- Cd3Al2SnO8 [Cm], neutral V_{Al} center (site 2 of 2), 28-atom simulation cell, with respect to the elemental phases: MACE-MPA-0 (machine-learned potential) formation energy 10.47 eV